Computed values

scandium silver germanide (Sc2AgGe2) (P4/mbm), (201) slab | r²SCAN | electron work function: 4.1 eV